Simulation summary

r²SCAN predicts that hexagonal LaRh₆As₄ (space group P-6m2) has a net spin moment of 0.00 μB per atom.
HSEsol gives monoclinic CsLuSiS₄ (space group P2₁) a net spin moment of 0.00 μB per atom.
r²SCAN+rVV10 predicts that NiMn2S3 (space group P63/mcm) has a net spin moment of 0.00 μB per atom.
r²SCAN gives tetragonal Y₂Rh₃PtSi₄ (space group P4mm) a net spin moment of 0.00 μB per atom.
r²SCAN+rVV10 gives hexagonal RbBa₃N (space group P6₃/mmc) a net spin moment of 0.00 μB per atom.
r²SCAN+rVV10 gives BaBe2V2O8 (space group P-3) a net spin moment of 0.00 μB per atom.
PBE predicts that orthorhombic Gd₂NiCu₃ (space group Pmc2₁) has a net spin moment of 2.42 μB per atom.
r²SCAN gives rhombohedral GdIr₃ (space group R-3m) a net spin moment of 1.73 μB per atom.
r²SCAN+rVV10 gives cubic NH₄VCl₃ (space group P-43m) a net spin moment of 0.00 μB per atom.
r²SCAN+rVV10 predicts that Rb3FeSe2I2 (space group I-4m2) has a net spin moment of 0.00 μB per atom.
r²SCAN gives orthorhombic AgPdF₃ (space group Pnma) a net spin moment of 0.00 μB per atom.
r²SCAN gives galena (lead sulfide) a net spin moment of 0.00 μB per atom.
r²SCAN+rVV10 predicts that triclinic RbSbS₂ (space group P-1) has a net spin moment of 0.00 μB per atom.
r²SCANh gives hexagonal BeWN₂ (space group P6₃mc) a net spin moment of 0.00 μB per atom.
r²SCAN gives tetragonal strontium molybdate (space group I4₁/amd) a net spin moment of 0.00 μB per atom.
r²SCAN gives NbNiAs (space group Pnma) a net spin moment of 0.00 μB per atom.
r²SCAN+rVV10 predicts that rhombohedral Eu₃SnI₈ (space group R-3m) (remark: the magnetic order is undecided) has a net spin moment of 1.75 μB per atom.
r²SCAN+rVV10 predicts that WMoTe4 (space group P-6m2) has a net spin moment of 0.00 μB per atom.
r²SCAN+U gives monoclinic Li₃Co₄O₇ (space group Cm) a net spin moment of 0.00 μB per atom.
r²SCAN predicts that Rh5Ga2Sn (space group Pbam) has a net spin moment of 0.00 μB per atom.
r²SCAN gives cubic LiMg₂Sn (space group F-43m) a net spin moment of 0.00 μB per atom.
r²SCAN+rVV10 predicts that trigonal Pb₃Be₃(TeO₆)(PO₄)₂ (space group P321) has a net spin moment of 0.00 μB per atom.
r²SCAN+rVV10 gives rhombohedral La₃YSe₆ (space group R-3c) a net spin moment of 0.00 μB per atom.
r²SCAN predicts that Ge2(CN2)N2 (space group Pc) has a net spin moment of 0.00 μB per atom.